Computed values

At the r²SCAN+rVV10 level, a surface Si atom (bonded to Si and 2 Ge, and to As of the adsorbate; 0.7 Å below the adsorbate-free surface's top heavy atom) beside intact adsorbed AsH3 on clean, dimerized Si₀.₅Ge₀.₅(100) with p(2x2) dimer buckling (coverage = 0.82/nm2) (remark: one random arrangement of the alloy; at best metastable, as a reacted form is lower) shows a bond length Si-Si of 2.35 Å, a shortest bond length Si-Ge of 2.41 Å, a longest bond length Si-Ge of 2.51 Å and a bond length Si-As (to the adsorbate) of 2.42 Å.